Computed values

Compound	Symmetry	Case	Theory	Remark	Calculated widest DOS gap near the Fermi level E$_{F}$ [eV]	Calculated gap between the highest occupied and lowest unoccupied levels [eV]	lab value
Mn$_{4}$MgO$_{6}$	P$\bar{1}$, No. 2	-	AM05	-	0.307	0.307	-
Al$_{2}$Ga$_{3}$InP$_{6}$	P1, No. 1	-	PBEsol	-	1.388	1.388	-
orthorhombic TiBaO$_{3}$	-	point defect H$_\text{O}$ (next to 2 Ti), 16.7% H doping	PBE	-	2.164	0.000	undoped TiBaO3 (tetragonal, P4mm): band gap 3.2 eV
Al$_{4}$PAs$_{2}$Sb	P$\bar{4}$2m, No. 111	point defect N$_\text{P}$, site fraction 1/8	HSE06@PBE	-	1.066	1.066	-
MoW$_{3}$O$_{12}$	Cm, No. 8	point defect N$_\text{O}$ (site 6 of 7), 8.33% N doping	HSE06	doubtful: the cells may differ in a second way, such as a distortion that only some of them made, so their differences needn't come from the stated change	0.298	0.298	-
rock-salt GaN	Fm-3m	-	r2SCAN	-	0.846	0.846	GaN (P63mc): band gap 3.4 eV (bulk)
SiC	P3m1, No. 156	point defect P$_\text{Si}$ (site 4 of 5), 5% P doping	PBE	-	1.569	0.000	undoped SiC (2H, P63mc): band gap 3.3 eV (298 K, indirect, approximate)
InCdYO$_{4}$	R3m, No. 160	neutral point defect O$_\text{i}$, periodic cell with 28 atoms	LDA	-	1.077	1.077	-
Sc$_{2}$Ga$_{5}$InN$_{8}$	P$\bar{4}$2m, No. 111	point defect Zn$_\text{Sc}$ (site 1 of 2), site fraction 1/4	LDA	-	1.622	0.000	-
MgZnSe2	P3m1	neutral Zn vacancy, 36-atom cell	PBEsol	doubtful: the moment doesn't fit the electron count, so bands are partly filled on this k-mesh	1.557	0.000	-
ZrO2	Ccce	F substituting for O, under -3.6% of biaxial strain in the (110) plane, 1 in 16	PBEsol	doubtful: the moment doesn't fit the electron count, so bands are partly filled on this k-mesh	3.642	0.000	undoped ZrO2 (phase not stated): band gap 5.8 eV (indirect)
SnC	I$\bar{4}$m2, No. 119	point defect Bi$_\text{Sn}$, (001)-oriented, in-plane biaxial strain of -1.5%, 1 of 16 sites doped	PBEsol0	-	1.275	0.000	-